Computed values

Task: estimate the PBE+D3(BJ) result for Ge2CO2 in I-4m2 (-1.6% biaxial strain in the (001) plane).
Answer: total energy per atom referenced to zero strain 5.589 meV atom⁻¹ and mean biaxial stress (tension positive) -4.591 GPa